DFT results

## cubic NiAl (nickel monoaluminide) (Pm-3m, No. 221), V_Ni–S complex, S with 8 Al and 6 Ni neighbors
r2SCAN meta-GGA results
remark: not checked against measurements
vacancy trapping energy of interstitial sulfur neglecting zero-point energy (positive when trapping is favorable): 2.69 eV
binding energy E_b between the vacancy and the S interstitial (zero-point vibrations included, positive if binding is favourable): 2.74 eV

## one He atom on free-standing graphene with a six-atom hole (one ring) whose 6 rim atoms each carry one H
r2SCAN+rVV10 results
remark: r2SCAN+rVV10 missed its lab check on the few such cases measured
energy of the penetration transition state with respect to the free gas: 0.41 eV
physisorption energy (negative if bound): -0.022 eV
activation energy for permeation from the physisorbed state: 0.43 eV

## amorphous InGaZnO4 cooled from the melt at 3 K/ps, In atom (bonded to 5 O at 2.07 to 2.24 Å), defect-free quenched configuration #2
HSE06 on r2SCAN geometries results
remark: such values missed their lab check, which had only other elements; a learned potential made the glass
¹¹⁵In quadrupole coupling C_Q (eQV_zz/h): -213 MHz

## WCl3(OH) + Cl channel of gas-phase WCl4(OH) dissociation
ωB97M-V//ωB97X-D3(BJ) results
remark: not checked against measurements
dissociation energy at 0 K: 3.09 eV

## tetragonal MoBe12 (I4/mmm, No. 139), r2SCAN-relaxed structure
PBEsol + Boltzmann transport with a constant relaxation time results
remark: the same calculation in r2SCAN missed its lab check on Hall coefficients for a constant mean free path; the mean Hall coefficient's sign depends on the scattering that is assumed
low-field Hall coefficient R_0 for H ∥ a at T = 295 K: 5.58 ×10⁻¹⁰ m³/C
low-field ordinary Hall coeff. (295 K, B ∥ c, n-type negative): 13.0 ×10⁻¹⁰ m³/C
295 K ordinary Hall coeff. (low field, avg. over directions, − for electrons, + for holes): 8.05 ×10⁻¹⁰ m³/C

## the reaction cyclo[CH(SiH2)CHCHCHCH]* → (Cp)* + SiH2* on Si-terminated C54-TiSi2(111)
rev-vdW-DF2 results
remark: not checked against measurements; the surface itself rearranges
reaction energy at infinite separation of the adsorbed species: -0.32 eV

## gas-phase reaction BMe2(OtBu) → BMe(OtBu) + Me
ωB97M-V//PBE0-D3(BJ) results
remark: not checked against measurements
bond dissociation enthalpy (BDE) at 298 K: 424.5 kJ/mol
Gibbs free energy of reaction at 298 K and 1 bar: 375 kJ/mol
Gibbs free energy of reaction at 500 K and 1 bar: 341 kJ/mol
Gibbs free energy of reaction at 700 K and 1 bar: 307 kJ/mol

## O located at the Σ7 (0001) twist grain boundary of hcp Ru, lowest-energy site, one solute atom per 1.33 nm²
r2SCAN meta-GGA results
shortest O-Ru distance from the solute: 1.94 Å
net atomic charge of the O solute (Bader): -1.00 e
volume of the Voronoi polyhedron around the O solute: 9.7 Å3

## the reaction CH3C(CH3)NC(CH3)NC(CH2)CH2* → CH3C(CH2)NC(CH3)NC(CH2)CH2* + H* on Cu(111)
RPBE//rev-vdW-DF2 results
remark: not checked against measurements
reaction energy at infinite separation of the adsorbed species: 0.55 eV

## Ta2NiSe5 (Cmcm), r2SCAN structure, axes a < b < c
PBEsol + Boltzmann transport with a constant mean free path results
remark: the same calculation in r2SCAN missed its lab check; without dispersion, so weakly bound layers or chains may lie too far apart; the mean Hall coefficient's sign depends on the scattering that is assumed; so anisotropic that a polycrystal's value can lie far from the mean
low-field Hall coefficient R_0 for H ∥ a at T = 295 K: -147 ×10⁻¹⁰ m³/C
low-field Hall coefficient R_0 for H ∥ b at T = 295 K: 60.6 ×10⁻¹⁰ m³/C
low-field ordinary Hall coeff. (295 K, B ∥ c, n-type negative): -34.3 ×10⁻¹⁰ m³/C
295 K ordinary Hall coeff. (low field, avg. over directions, − for electrons, + for holes): -40.2 ×10⁻¹⁰ m³/C

## cubic BAs (F-43m), interstitial Al, charge +1, no free-carrier scattering, 1e20 defects/cm³
PBEsol (partly with r2SCAN force constants) + T-matrix and Boltzmann transport results
remark: the same calculation in r2SCAN missed its lab check on dopants that give free carriers; rough, as its electronic state depends on the k-points; the force constants are rough
κ_L (300 K, massless defect, IFC perturbation only): 134 W m⁻¹ K⁻¹

## aqueous [AsCl3], trigonal pyramidal, singlet
B3LYP-D4/C-PCM with no outer waters results
zero-point energy correction: 8.9 kJ/mol
harmonic wavenumber of the symmetric As–ligand stretch: 369 cm-1
CN_As: 3

## cubic indium oxide, vacancy-assisted diffusion of substitutional lanthanum on indium sites, path: the lowest for long-range travel, charge -3
GGA-PBEsol results
remark: a rival form or path lies close; not checked against measurements
migration volume (positive if pressure raises the barrier): 2.8 Å3
rate of change of the diffusion barrier with equibiaxial tensile strain in the (001) plane, lowest value over orientations: -133 meV/%
highest slope of migration energy vs. tensile biaxial strain in the (001) plane among hop orientations: 69 meV/%
minimum strain derivative of the migration barrier over orientations, uniaxial stress along [110] (tensile strain positive): -71 meV/%
largest (most positive) strain coefficient of the migration energy among orientations, under uniaxial tension along [110]: 59 meV/%

## AlCpI2 adsorbed on Al-terminated γ-TiAl(110)
optB88-vdW//rev-vdW-DF2 results
remark: the same calculation in rev-vdW-DF2 missed its lab check on binding energies; some starts fell apart, so it may be short-lived
ΔG_ads (harmonic approximation, 200 °C, 10 Pa): -0.59 eV
ΔG_ads (harmonic approximation, 300 °C, 10 Pa): -0.32 eV
ΔG_ads (harmonic approximation, 400 °C, 10 Pa): -0.04 eV

## Ir(Me-amd)(CO)2/purge/NH3/purge/H2/purge sequence for thermal ALD of Ir on Ir(111), doses: 10 Pa for 2 s then 100 Pa for 10 s then 100 Pa for 10 s, with 5 s purges, Me-amd: N,N'-dimethylacetamidinate
a mean-field microkinetic model on r2SCAN+rVV10//rev-vdW-DF2 (worse than guessing on published processes) results
remark: this model missed its lab check; the model has no sink for the precursor's carbon, so any that stays limits growth; unlimited, CVD-like growth from an endless supply of gas, with solid C favoured
net Ir gain per ALD cycle at a substrate temperature of 400 °C: 33 atoms/nm²

## hexagonal Os (osmium) (P6_3/mmc, No. 194), vacancy-mediated cobalt diffusion, occupying the Os lattice site, associated with a missing Os atom
RPBE on r2SCAN geometries results
magnetic moment of the cobalt atom in the minimum-energy configuration: 0.0 μ_B